DFT results

MoFe3Co in P1, triclinic | PBEsol (remark: doubtful: the cell and its end members may not have kept one structure) | energy relative to the composition-weighted average of MoFe4 and MoCo4 in their I4/m forms: 30.89 meV/atom